Calculated properties

Compound; Symmetry; Theory; B_0 [GPa]; experiment
Cu3Pt2; R-3m; PET-OMat-S (machine-learned potential); 181; -
C3Ge5; P-43m; PET-OMat-S (machine-learned potential); 125; -
R8 Ge; R-3; DFT (PBE); 55; Ge (Fd-3m): bulk modulus 77 GPa (experimental reference value)
Hg2SeTe6Zn5; Imm2; Stillinger-Weber (force field); 53; -